r2SCAN meta-GGA gives a neutral Rb vacancy defect (7-fold site) in FeRb2I4 in P21, no. 4 (28-atom supercell) a net spin moment of the cell of 17 μB and a largest spin moment on one atom of 3.666 μB.
r2SCAN meta-GGA predicts that NiCa6Sb2 in P-62m, no. 189 has a formation energy of -0.66 eV per atom.
HSE12s gives a Fe4NbB2(100) slab in Cmmm, no. 65 (thickness t = 5.0 Å) a theoretical band gap of 0.00 eV.
HSE06 hybrid DFT predicts that a neutral O vacancy defect (site 2 of 3) in KTaO3 (KTO) in C2/m, no. 12 (30-atom supercell) (remark: doubtful: differences from other cells or methods may come from unequal k-meshes, smearings or other settings) has a largest spin moment on one atom of 0.450 μB.
vdW-DF3-opt1 gives a neutral Bi vacancy defect in BiSrAs in Cmcm, no. 63 (30-atom supercell) (remark: doubtful: the cells may differ in a second way, such as a distortion that only some of them made, so their differences needn't come from the stated change) a density of states within about 0.4 eV of the Fermi level of 0.395 states/eV per atom.
DFT (PBEsol) predicts that a Pb atom occupying an In lattice site in InAg3Au in R3m, no. 160 (1 in every 7 substituted) has a density of states within about 0.4 eV of the Fermi level of 0.301 states/eV per atom.
DFT (PBEsol) gives a neutral Nb-on-Mo antisite in Nb3WMo2 in Cmmm (24-atom cell) a density of states within about 0.4 eV of the Fermi level of 0.730 states/eV per atom.
r2SCAN meta-GGA gives an As atom occupying a S lattice site in a sheet of Sn2HfS2Se4 (1 in every 6 substituted) a lattice constant a of 3.720 Å, a lattice constant b of 19.91 Å, a height between the outermost atoms of 3.276 Å, a mean distance from the doped site to its 3 nearest neighbours of 2.663 Å and a change in area per atom of 0.146 %.